hexagonal Cu₂Au₇Zn₃ intermetallic (P6̄2m, hexagonal) | DFT-PBE | average DOS within approximately ±0.4 eV of the Fermi level: 0.309 states/eV per atom | excess enthalpy over a mechanical mixture of P6̄m2 Cu₃Zn and P6̄m2 Au₃Zn: 6.083 meV atom⁻¹